Simulation summary

formula	space group	case	theory	remark	result
K2NiF4-type Ca2SiO4	-	F dopant on an O site, site 4e at 0 0 0.16	r²SCAN with HSE06 band edges	further charges may be stable	ε(+/-) − E_v 5.49 eV; E_c − ε(+/-) 0.64 eV
monoclinic ZrO2	-	Ti dopant on a Zr site next to a C dopant on an O site	DFT-HSE06	the host may rearrange around C_O–Ti_Zr(+6); C_O–Ti_Zr(+6) may not be converged	ε(6+/4+) − E_v 2.30 eV; E_c − ε(6+/4+) 2.91 eV
MgAl2SiN4	I-42m	N monovacancy	DD-RSH-CAM	-	ε(3+/2+) − E_v 1.29 eV; E_c − ε(3+/2+) 4.21 eV; ε(2+/+) − E_v 1.60 eV; E_c − ε(2+/+) 3.89 eV; ε(+/0) − E_v 4.60 eV; E_c − ε(+/0) 0.90 eV
Ba2AsSe3Br	Pnma	interstitial H atom	DFT-HSE06	further charges may be stable	ε(+/-) − E_v 1.37 eV; E_c − ε(+/-) 1.22 eV
Au3ScO6	P-1	interstitial Sc	DFT-HSE06	-	ε(3+/+) − E_v 1.31 eV; E_c − ε(3+/+) 1.23 eV
Sn(IO3)4	P-1	O monovacancy, site 2i at 0.27 0.14 0.55	DFT-HSE06	further charges may be stable	ε(2+/0) − E_v 1.79 eV; E_c − ε(2+/0) 2.42 eV
Si2ON2	Cmc21	Fe on Si's site	r²SCAN with HSE06 band edges	-	ε(+/0) − E_v 0.82 eV; E_c − ε(+/0) 5.78 eV; ε(0/-) − E_v 1.73 eV; E_c − ε(0/-) 4.88 eV; ε(-/2-) − E_v 4.99 eV; E_c − ε(-/2-) 1.62 eV
CaAlSiO4F	C2/c	F vacancy	r²SCAN with HSE06 band edges	-	ε(+/0) − E_v 4.37 eV; E_c − ε(+/0) 2.90 eV; ε(0/-) − E_v 5.18 eV; E_c − ε(0/-) 2.09 eV